formula & space group & functional & reflectance at 450 nm [%] & reflectance at 550 nm [%] & reflectance at 633 nm [%] & reflectance at 650 nm [%] \\
\hline
PdPtCuSb & F-43m & r²SCAN & 48 & 49 & 40 & 38 \\
Ti$_{8}$CN$_{2}$ & C2/m & r²SCAN & 49 & 51 & 51 & 51 \\
Ca6RhPt & Amm2 & r²SCAN+rVV10 & 48 & 54 & 60 & 61 \\
La2Pd3AgSb4 & P-4m2 & r²SCAN & 49 & 50 & 50 & 49 \\
Hf$_{2}$RuAu & P4/mmm & r²SCAN & 38 & 44 & 51 & 53 \\
Ba$_{5}$Ga$_{2}$Al$_{3}$Pb & P-6m2 & r²SCAN & 47 & 51 & 52 & 53 \\
Ni2ZrSn & Fm-3m & r²SCAN & 46 & 46 & 42 & 42 \\
Y$_{3}$Pd$_{5}$ & Cmcm & r²SCAN & 47 & 47 & 51 & 51 \\
NbVGaC & P63mc & r²SCAN & 53 & 50 & 47 & 46 \\
ScHf$_{3}$N & Pmn2$_{1}$ & r²SCAN & 49 & 48 & 51 & 51 \\
ZnIn$_{8}$Bi$_{2}$ & Immm & r²SCAN & 81 & 82 & 83 & 83 \\
Ba$_{3}$Mg$_{7}$Zn$_{2}$ & R-3m & r²SCAN & 62 & 62 & 64 & 65 \\